formula, symmetry, system, theory, remark, result
4H-SiC, P63mc, "Mg on Si's site next to interstitial F, 4H polytype, charge 0, Cs symmetry, atom: the defect's Mg, with 1 F, 4 C and 3 Si as neighbours", DFT (r2SCAN), -, Einstein wavenumber ν̃_E in the stiffest direction with the remaining atoms held fixed 519 cm^-1; single-atom vibrational frequency along the axis of intermediate stiffness with all other atoms frozen 468 cm^-1; lowest principal Einstein frequency of the atom with the rest of the lattice held fixed 355 cm^-1
Cl diffusion along the coincidence interface of Cu(111) with two sheets of 2H-MoS2, -, "19:12 supercell match, relative rotation 6.6°, with the strain (-0.2% and -0.2%) applied to MoS₂", r2SCAN+rVV10, the same calculation in r2SCAN missed its lab check; an idealized interface, "ΔE_seg (reference: most stable solute site in bulk Cu, negative = segregation favored) -1.54 eV"
uncovered (0001) face of ruthenium, -, "band of the antisymmetric deformation of CH3 bonded to Si (mixed with the umbrella of CH3 bonded to N; the higher in wavenumber of 2 such; 3 modes per cell) at the reacting site after the step SiMe3* → SiMe2* + Me* (earlier: SiMe3(NMe2) dissociates at its bond to NMe2), A_cell = 1.0 nm²", r2SCAN+rVV10, such values missed their lab check in r2SCAN+rVV10; the product may have lower forms, harmonic wave number of the lowest-energy mode in the band 1416 cm^-1; maximum harmonic wavenumber among the band's modes 1443 cm^-1
MoN (molybdenum mononitride), #62, "Bi dissolved, Δμi ≤ 0 and vacancy E_f ≥ 0 as the only bounds on the rich limits, no limits from other compounds", DFT (r2SCAN), "this method missed its lab check; the perfect host can distort, which makes this less sure; this route is in doubt", "Mo-rich equilibrium activation enthalpy of diffusion via V_Mo, with its most stable site as the zero of energy 2.64 eV; activation energy for Mo-vacancy-mediated diffusion at equilibrium under N-rich conditions, referenced to the most stable site 1.61 eV"
beta-trisilicon tetranitride, #176, "pair made of a hafnium substitutional on silicon and a hafnium substitutional on silicon, lowest-energy configuration for each charge state", DD-r2SCAN, not checked against measurements, "lowest principal value of the force dipole tensor at defect charge q = 0 (positive when it dilates the crystal) 28.9 eV; intermediate principal elastic dipole component, charge 0 (sign convention: positive = expansive) 37.8 eV; elastic dipole tensor, max. principal value (q = 0, > 0 for expansion) 52.3 eV"
"W(Zn) Σ3 (112)/[1-10] symmetric tilt grain boundary, bcc W host with Zn at the boundary", -, solute concentration at the boundary of 1 atom/0.74 nm², RPBE, the same calculation in r2SCAN missed its lab check, "solute binding energy at the most stable site relative to a substitutional site in bulk W, negative if bound -0.27 eV"
amorphous In-Ga-Zn-O (In:Ga:Zn = 2:1:3), -, O atom (of those within 4 Å) whose 1s level changes most at an O vacancy (charge +2), HSE06 on r2SCAN geometries, such values missed their lab check; a learned potential made the glass; some sites include a lasting rearrangement of the glass, "unsigned ¹⁷O QCC (C_Q), avg. of the 7 O(1 In, 3 Zn) sites 2.39 MHz"
RuAl (ruthenium monoaluminide), #221, "random substitution of aluminum by phosphorus, c = 11.8/100 per lattice site, or 24% relative to Al sites only, static ions, directional average", r2SCAN + Kubo-Greenwood on PBEsol geometries, -, ρ0 19.0 μΩ-cm; residual resistivity per unit defect concentration 1.6 μΩ cm per % of sites
monoclinic HfO2, P21/c, "Lu on Hf's site next to Ti on Hf's site, charge +2, spin 3/2, about C1 symmetry, nucleus: Hf with 7 O at 2.03 to 2.29 Å, 2.29 Å from the atom with the most spin", PBEsol on HSE06 geometries, hardly checked against measurements for such a metal; the isotropic part lacks core polarization, isotropic component of the ¹⁷⁷Hf hyperfine tensor -8.13 MHz; dipolar ¹⁷⁷Hf hyperfine coupling constant T (A∥ = a_iso + 2T) -0.01 MHz
gaseous InMe3, -, name: trimethylindium (TMIn), binary-encounter-Bethe (BEB) theory on G0W0 levels//ωB97X-D3(BJ), not checked against measurements, total electron-impact ionization cross section Q_ion(70 eV) 14.7 Å²; total electron-impact ionization cross section Q_ion(100 eV) 14.3 Å²; total electron-impact ionization cross section Q_ion(200 eV) 11.4 Å²; total electron-impact ionization cross section Q_ion(500 eV) 6.76 Å²; total electron-impact ionization cross section Q_ion(1000 eV) 4.14 Å²
amorphous gallium zinc oxide with an atomic Ga:Zn ratio of 5:1, -, "12 O atoms (those within 4 Å of the defect) at an O vacancy (charge 0; the missing O was bonded to 3 Ga; nearest metals Ga at 1.6 Å, Ga at 1.6 Å, Ga at 2.9 Å, Zn at 3.7 Å and Ga at 3.7 Å)", DFT (r2SCAN), not checked against measurements; a learned potential made the glass, average initial-state O 1s core-level binding energy shift relative to the same atoms in the defect-free structure -0.13 eV
CH₃CCHC(CH₃)O_ads → CH₃CCHCCH₃_ads + O_ads on aluminum-terminated Ni₂Al₃(10-11), -, -, RPBE//rev-vdW-DF2, not checked against measurements, ΔE of reaction with adsorbates at infinite separation -1.37 eV
(100) facet of HfF₄, -, "ligand transfer F* + In(CH3)3 → CH3* + InF(CH3)2, which hands CH3 to a top Hf atom (originally bonded to 6 F), A = 1.52 nm² per surface cell", transition-state theory on r2SCAN+rVV10, this method missed its lab check on barriers; the products lie above the transition state, "log10 of the unimolecular rate constant in s⁻¹ at 150 °C, adsorbed state to transition state 11.9; log10 of the unimolecular rate constant in s⁻¹ at 250 °C, adsorbed state to transition state 12.0; log10 of the unimolecular rate constant in s⁻¹ at 350 °C, adsorbed state to transition state 12.1"
Ir (iridium), #225, Sb dissolved, RPBE on r2SCAN geometries, the same calculation in r2SCAN missed its lab check on differences between solutes, "Q_vac (equilibrium, from the most stable site) 3.40 eV"
rutile (titanium(IV) oxide), -, "ruthenium substitutional on titanium, charge 0, spin 1, about D2h symmetry, nucleus: O with 3 Ti at 1.94 to 1.98 Å, 4.58 Å from the atom with the most spin, mean of 8 alike", PBEsol on HSE06 geometries, -, ¹⁷O Fermi contact term -0.10 MHz; anisotropic ¹⁷O hyperfine coupling constant b (A∥ = a + 2b) -0.39 MHz; ¹⁷O NQCC 0.99 MHz; net unpaired spin inside the atomic Voronoi polyhedron 0.004 electrons
Sn-doped Ti(0001) (one substitutional Sn in the topmost layer), -, -, r2SCAN+rVV10 on rescaled rev-vdW-DF2 geometries, "the same calculation in rev-vdW-DF2 missed its lab check on pure metals; magnetic, but relaxed without spin", E_f(Sn_Ti) with μ_Sn from solid α-Sn and μ_Ti from solid Ti -2.59 eV